Calculated properties

DFT-r2SCAN run on a-In–Ga–Zn–O with cation ratio In:Ga:Zn = 3:1:2, In atom (bonded to 5 O; 3.25 Å from the defect) at an O vacancy holding one H (charge +1; as H on metal; the missing O was bonded to 1 In and 2 Zn; nearest metals Zn at 1.9 Å, Zn at 2.0 Å, In at 2.1 Å, In at 3.3 Å and Ga at 3.4 Å) (remark: not checked against measurements; a learned potential made the glass; without the cell's charged background, about 0.2 eV higher per unit of positive charge; with the core hole its sign may differ) finished: initial-state In 1s binding-energy shift (relative to its element's mean in the defect-free film) = 0.50 eV, initial-state In 1s binding-energy shift (relative to the same atom without the defect) = 0.10 eV
LAK on r2SCAN geometries run on InAlP₂ (space group P-4m2) with 12.5% of the In atoms replaced by Be (1.4×10²¹ cm⁻³), ordered alloy, neutral dopants in a periodic supercell, undoped r2SCAN lattice parameters, without SOC (remark: not checked against measurements) finished: number of free holes per dopant = 1